First-principles data

a-In-Ga-O (cation ratio In:Ga = 2:1), O atom (neighbours Ga at 1.80 Å (which has 4 O), Ga at 1.82 Å (4 O), In at 2.20 Å (6 O); 2.54 Å from the defect) at an O vacancy (charge +2; the missing O was bonded to 1 In and 2 Ga; nearest metals Ga at 2.6 Å, In at 2.7 Å, In at 2.9 Å, Ga at 2.9 Å and Ga at 3.5 Å) by r2SCAN with half a core hole (remark: such values missed their lab check; a learned potential made the glass; includes a lasting rearrangement of the glass) -> defect-induced shift of the same atom's O K-edge onset -0.53 eV, E_centroid(with defect) − E_centroid(without defect) for the same atom's O K-edge absorption 0.00 eV
a-Ga-Zn-O (cation ratio Ga:Zn = 1:1), O atom (neighbours Ga at 1.82 Å (which has 4 O), Zn at 1.89 Å (3 O), Ga at 1.89 Å (4 O); 2.89 Å from the defect) at an O vacancy (charge +2; the missing O was bonded to 2 Ga and 2 Zn; nearest metals Ga at 1.9 Å, Zn at 2.2 Å, Zn at 2.3 Å, Ga at 3.3 Å and Zn at 3.6 Å) by r2SCAN with a full core hole (remark: such values missed their lab check; a learned potential made the glass; includes a lasting rearrangement of the glass) -> defect-induced shift of the same atom's O K-edge onset -0.02 eV, E_centroid(with defect) − E_centroid(without defect) for the same atom's O K-edge absorption -0.21 eV
amorphous In-Ga-Zn oxide (In:Ga:Zn = 1:4:1), O atom (neighbours Zn at 1.88 Å (which has 4 O), Ga at 1.88 Å (4 O), Ga at 1.90 Å (5 O); 2.03 Å from the defect) at an O vacancy (charge +2; the missing O was bonded to 1 In, 2 Ga and 1 Zn; nearest metals Ga at 1.9 Å, Zn at 2.2 Å, In at 2.3 Å, Ga at 2.4 Å and Ga at 3.5 Å) by r2SCAN with a full core hole (remark: such values missed their lab check; a learned potential made the glass; includes a lasting rearrangement of the glass) -> defect-induced shift of the same atom's O K-edge onset -0.32 eV, E_centroid(with defect) − E_centroid(without defect) for the same atom's O K-edge absorption 0.11 eV
amorphous Ga-Zn oxide (Ga:Zn = 1:2), O atom (of a hydroxyl; neighbours Ga at 1.89 Å (which has 4 O), Zn at 2.03 Å (4 O); H at 0.999 Å; 1.0 Å from the defect) at interstitial H (charge +1; as a hydroxyl; nearest metals Ga at 2.4 Å, Zn at 2.4 Å, Zn at 2.5 Å, Zn at 2.9 Å and Zn at 3.0 Å) by LAK with a full core hole on r2SCAN geometries (remark: such values missed their lab check; a learned potential made the glass; includes a lasting rearrangement of the glass) -> defect-induced shift of the same atom's O K-edge onset 1.28 eV, E_centroid(with defect) − E_centroid(without defect) for the same atom's O K-edge absorption 1.24 eV
a-Ga-Zn-O (cation ratio Ga:Zn = 1:5), O atom (of a hydroxyl; neighbours Zn at 2.01 Å (which has 4 O), Zn at 2.06 Å (4 O), Zn at 2.10 Å (4 O); H at 0.968 Å; 0.97 Å from the defect) at interstitial H (charge +1; as a hydroxyl; nearest metals Zn at 2.6 Å, Zn at 2.6 Å, Zn at 2.7 Å, Zn at 3.1 Å and Ga at 3.4 Å) by r2SCAN with half a core hole (remark: such values missed their lab check; a learned potential made the glass; includes a lasting rearrangement of the glass) -> defect-induced shift of the same atom's O K-edge onset 2.19 eV, E_centroid(with defect) − E_centroid(without defect) for the same atom's O K-edge absorption 1.16 eV
non-crystalline InGaZnO4, O atom (of a hydroxyl; neighbours Ga at 1.88 Å (which has 4 O), In at 2.23 Å (6 O); H at 0.992 Å; 0.99 Å from the defect) at interstitial H (charge +1; as a hydroxyl; nearest metals Ga at 2.5 Å, Ga at 2.5 Å, In at 2.8 Å, In at 2.8 Å and Ga at 3.2 Å) by r2SCAN with half a core hole (remark: such values missed their lab check; a learned potential made the glass; includes a lasting rearrangement of the glass) -> defect-induced shift of the same atom's O K-edge onset 2.16 eV, E_centroid(with defect) − E_centroid(without defect) for the same atom's O K-edge absorption 1.64 eV
amorphous In-Ga-Zn oxide (In:Ga:Zn = 2:1:3), O atom (neighbours Zn at 1.98 Å (which has 4 O), In at 2.05 Å (4 O), In at 2.22 Å (6 O); 2.28 Å from the defect) at an O vacancy (charge +2; the missing O was bonded to 3 In and 1 Zn; nearest metals Zn at 2.1 Å, In at 2.2 Å, In at 2.4 Å, In at 2.6 Å and In at 3.5 Å) by LAK with a full core hole on r2SCAN geometries (remark: such values missed their lab check; a learned potential made the glass; includes a lasting rearrangement of the glass) -> defect-induced shift of the same atom's O K-edge onset -0.12 eV, E_centroid(with defect) − E_centroid(without defect) for the same atom's O K-edge absorption -0.26 eV
amorphous indium gallium zinc oxide with an atomic ratio of In:Ga:Zn = 3:1:2, O atom (neighbours Ga at 1.84 Å (which has 4 O), Zn at 1.95 Å (4 O), Ga at 1.96 Å (5 O); 2.96 Å from the defect) at an O vacancy (charge 0; the missing O was bonded to 1 In, 1 Ga and 2 Zn; nearest metals In at 1.4 Å, Zn at 1.8 Å, Zn at 2.6 Å, Ga at 3.0 Å and Ga at 3.6 Å) by LAK with a full core hole on r2SCAN geometries (remark: such values missed their lab check; a learned potential made the glass) -> defect-induced shift of the same atom's O K-edge onset -0.38 eV, E_centroid(with defect) − E_centroid(without defect) for the same atom's O K-edge absorption 0.31 eV